DFT results

EuCd2 (Imma); r2SCAN meta-GGA (remark: doubtful: it includes the strain energy of another functional's geometry); E_f -0.38 eV atom⁻¹